[LAK on r2SCAN geometries] a-In-Ga-O (cation ratio In:Ga = 1:5), H atom (neighbours Ga at 1.59 Å (which has 3 O), Ga at 2.02 Å (4 O); nearest O at 2.35 and 2.50 Å) at an O vacancy holding two H (charge +2; as one H on metal and a hydroxyl; the missing O was bonded to 3 Ga; nearest metals Ga at 1.8 Å, Ga at 2.1 Å, Ga at 2.1 Å, Ga at 3.1 Å and Ga at 3.6 Å) (remark: such values missed their lab check, which had only other elements; a learned potential made the glass): NQCC C_Q for ²H = 0.077 MHz, quadrupolar asymmetry parameter η_Q = 0.33
[HSE06 on r2SCAN geometries] amorphous 5:1:3 indium-gallium-zinc oxide, H atom (neighbours Ga at 1.61 Å (which has 4 O), Zn at 1.78 Å (3 O); nearest O at 2.26 and 2.57 Å) at an O vacancy with one H 3.8 Å away (charge -1; as H on metal; the missing O was bonded to 1 Ga and 2 Zn; the metals nearest to the vacant site are In at 1.6 Å, In at 1.8 Å, Zn at 1.9 Å, Zn at 3.5 Å and In at 3.6 Å) (remark: such values missed their lab check, which had only other elements; a learned potential made the glass; it may ionize in a larger cell; metals trap two of the electrons, and in HSE06 such forms are almost never as stable as charge +1): NQCC C_Q for ²H = 0.084 MHz, quadrupolar asymmetry parameter η_Q = 0.26
[DFT (r2SCAN)] a-In-Zn-O (cation ratio In:Zn = 5:1), H atom (of a hydroxyl; nearest O at 0.969 and 2.11 Å; its O has Zn at 2.04 Å (which has 4 O), In at 2.25 Å (6 O), In at 2.37 Å (6 O)) at interstitial H (charge +1; as a hydroxyl; nearest metals Zn at 2.3 Å, Zn at 2.3 Å, In at 2.5 Å, In at 2.6 Å and In at 2.7 Å) (remark: such values missed their lab check, which had only other elements; a learned potential made the glass): NQCC C_Q for ²H = 0.289 MHz, quadrupolar asymmetry parameter η_Q = 0.05
[HSE06 on r2SCAN geometries] amorphous phase of InGaZnO4 (3 K/ps quench), H atom (neighbours Zn at 1.56 Å (which has 3 O); nearest O at 2.57 and 2.69 Å) at an O vacancy holding one H (charge -1; as H on metal; the missing O was bonded to 1 In, 1 Ga and 1 Zn; nearest metals Ga at 1.6 Å, In at 1.9 Å, Zn at 1.9 Å, Ga at 3.2 Å and In at 3.5 Å) (remark: such values missed their lab check, which had only other elements; a learned potential made the glass; metals trap two of the electrons, and in HSE06 such forms are almost never as stable as charge +1; includes a lasting rearrangement of the glass): NQCC C_Q for ²H = 0.062 MHz, quadrupolar asymmetry parameter η_Q = 0.09
[LAK on r2SCAN geometries] amorphous In-Zn oxide (In:Zn = 1:2), H atom (neighbours Zn at 1.68 Å (which has 4 O), Zn at 1.73 Å (3 O); nearest O at 2.60 and 2.70 Å) at an O vacancy holding two H (charge 0; as two H on metals; the missing O was bonded to 2 In and 2 Zn; nearest metals In at 2.1 Å, Zn at 2.2 Å, Zn at 2.4 Å, In at 2.8 Å and Zn at 3.0 Å) (remark: such values missed their lab check, which had only other elements; a learned potential made the glass; includes a lasting rearrangement of the glass): NQCC C_Q for ²H = -0.040 MHz, quadrupolar asymmetry parameter η_Q = 0.80
[DFT (r2SCAN)] amorphous 3:2:1 indium-gallium-zinc oxide, H atom (neighbours Zn at 1.71 Å (which has 3 O), In at 1.86 Å (4 O); nearest O at 2.67 and 2.78 Å) at interstitial H (charge -1; as H on metal; nearest metals Zn at 1.7 Å, In at 1.8 Å, In at 2.6 Å, In at 3.3 Å and Ga at 3.7 Å) (remark: such values missed their lab check, which had only other elements; a learned potential made the glass; usually not the lowest form at this charge): NQCC C_Q for ²H = 0.067 MHz, quadrupolar asymmetry parameter η_Q = 0.29
[HSE06 on r2SCAN geometries] a-Ga-Zn-O (cation ratio Ga:Zn = 5:1), H atom (neighbours Ga at 1.60 Å (which has 3 O), Ga at 1.77 Å (4 O); nearest O at 2.39 and 2.66 Å) at an O vacancy holding one H (charge +1; as H on metal; the missing O was bonded to 3 Ga; nearest metals Ga at 1.9 Å, Ga at 2.0 Å, Ga at 2.3 Å, Ga at 3.4 Å and Ga at 3.4 Å) (remark: such values missed their lab check, which had only other elements; a learned potential made the glass): NQCC C_Q for ²H = 0.108 MHz, quadrupolar asymmetry parameter η_Q = 0.07
[HSE06 on r2SCAN geometries] amorphous 1:3:2 indium-gallium-zinc oxide, H atom (neighbours Ga at 1.53 Å (which has 3 O); nearest O at 2.35 and 2.58 Å) at an O vacancy holding one H (charge -1; as H on metal; the missing O was bonded to 2 Ga and 1 Zn; nearest metals Ga at 1.6 Å, Zn at 1.7 Å, Ga at 1.9 Å, Ga at 2.9 Å and Zn at 3.4 Å) (remark: such values missed their lab check, which had only other elements; a learned potential made the glass; it may ionize in a larger cell; metals trap two of the electrons, and in HSE06 such forms are almost never as stable as charge +1): NQCC C_Q for ²H = 0.080 MHz, quadrupolar asymmetry parameter η_Q = 0.08
[HSE06 on r2SCAN geometries] amorphous 1:3:6 indium-gallium-zinc oxide, H atom (neighbours Zn at 1.57 Å (which has 3 O), Zn at 1.88 Å (4 O); nearest O at 2.35 and 2.83 Å) at interstitial H (charge -1; as H on metal; nearest metals Zn at 1.6 Å, Zn at 1.9 Å, Zn at 2.7 Å, Ga at 2.9 Å and Zn at 3.3 Å) (remark: such values missed their lab check, which had only other elements; a learned potential made the glass; usually not the lowest form at this charge; includes a lasting rearrangement of the glass): NQCC C_Q for ²H = 0.066 MHz, quadrupolar asymmetry parameter η_Q = 0.34
[HSE06 on r2SCAN geometries] a-Ga-Zn-O (cation ratio Ga:Zn = 1:2), H atom (of a hydroxyl; nearest O at 1.008 and 1.58 Å; its O has Ga at 1.91 Å (which has 4 O), Zn at 1.96 Å (3 O), Zn at 2.18 Å (5 O)) at an O vacancy holding two H (charge +2; as one H on metal and a hydroxyl; the missing O was bonded to 1 Ga and 3 Zn; nearest metals Zn at 1.7 Å, Zn at 2.0 Å, Zn at 2.9 Å, Ga at 3.0 Å and Zn at 3.1 Å) (remark: such values missed their lab check, which had only other elements; a learned potential made the glass; includes a lasting rearrangement of the glass): NQCC C_Q for ²H = 0.177 MHz, quadrupolar asymmetry parameter η_Q = 0.08
[DFT (r2SCAN)] amorphous 2:1:2 indium-gallium-zinc oxide, H atom (neighbours Zn at 1.64 Å (which has 3 O), In at 2.10 Å (4 O), In at 2.28 Å (5 O); nearest O at 2.71 and 2.74 Å) at an O vacancy holding two H (charge 0; as two H on metals; the missing O was bonded to 3 In and 1 Zn; nearest metals In at 2.0 Å, Zn at 2.1 Å, In at 2.2 Å, In at 2.3 Å and Zn at 3.6 Å) (remark: such values missed their lab check, which had only other elements; a learned potential made the glass): NQCC C_Q for ²H = 0.058 MHz, quadrupolar asymmetry parameter η_Q = 0.32
[DFT (r2SCAN)] a-In-Zn-O (cation ratio In:Zn = 1:3), H atom (of a hydroxyl; nearest O at 1.073 and 1.34 Å; its O has Zn at 1.91 Å (which has 4 O), In at 2.16 Å (5 O), In at 2.17 Å (6 O)) at interstitial H (charge +1; as a hydroxyl; nearest metals Zn at 2.4 Å, Zn at 2.5 Å, In at 2.6 Å, In at 2.7 Å and In at 2.7 Å) (remark: such values missed their lab check, which had only other elements; a learned potential made the glass): NQCC C_Q for ²H = 0.078 MHz, quadrupolar asymmetry parameter η_Q = 0.12